Calculated properties

With HSE06 ΔSCF on r2SCAN geometries, we obtain for an O atom (neighbours Ga at 1.83 Å (which has 4 O), Zn at 1.87 Å (4 O), Zn at 2.05 Å (5 O), Zn at 2.24 Å (5 O); 3.67 Å from the defect) at an O vacancy holding one H (charge -1; as H on metal; the missing O was bonded to 2 In and 1 Zn; nearest metals In at 2.0 Å, In at 2.1 Å, Zn at 2.4 Å, Ga at 2.8 Å and Ga at 2.9 Å) in amorphous InGaZnO$_{4}$ (remark: not checked against measurements; a learned potential made the glass; metals trap two of the electrons, and in HSE06 such forms are almost never as stable as charge +1; without the cell's charged background, about 0.2 eV higher per unit of positive charge) an E$_{B}$(O 1s) − ⟨E$_{B}$(O 1s, defect-free film)⟩ of -0.23 eV.